{"formula": "Pt3Sn4", "sg": "No. 166", "case": "neutral tin vacancy defect (6-fold site), 28-atom host supercell", "xc": "MS1", "electronic density of states near the Fermi level (within about 0.4 eV) [states/eV per atom]": 0.353}
{"formula": "ordered Sn0.5Ge0.4Si0.1", "sg": "No. 8", "case": "neutral tin vacancy defect (site 1 of 5), 30-atom host supercell", "xc": "LDA", "electronic density of states near the Fermi level (within about 0.4 eV) [states/eV per atom]": 0.244}
{"formula": "Ti4CuSi4", "sg": "No. 12", "case": "neutral silicon vacancy defect (9-fold site), 27-atom host supercell", "xc": "HSE06", "electronic density of states near the Fermi level (within about 0.4 eV) [states/eV per atom]": 0.444}
{"formula": "Zr2Cu2GeSiP2", "sg": "P-4m2", "xc": "r²SCAN", "electronic density of states near the Fermi level (within about 0.4 eV) [states/eV per atom]": 0.147}
{"formula": "Pd6BiO8", "sg": "No. 225", "xc": "HSE06", "electronic density of states near the Fermi level (within about 0.4 eV) [states/eV per atom]": 0.171}
{"formula": "Co7Pd2Ni", "sg": "No. 156", "case": "substitutional copper impurity at the cobalt site (site 4 of 7), 3.57% Cu-doped", "xc": "r²SCAN", "electronic density of states near the Fermi level (within about 0.4 eV) [states/eV per atom]": 0.776, "spin polarisation of the electronic states near the Fermi level [%]": -64.80, "M_tot per cell [μB]": 55.94, "maximum local spin moment [μB]": 2.134}
{"formula": "AgAuSn", "sg": "No. 216", "case": "neutral gold-on-tin antisite defect, 24-atom host supercell", "xc": "r²SCAN", "electronic density of states near the Fermi level (within about 0.4 eV) [states/eV per atom]": 0.363}
{"formula": "Zr6IrSb2", "sg": "No. 157", "xc": "HSE06", "electronic density of states near the Fermi level (within about 0.4 eV) [states/eV per atom]": 0.556}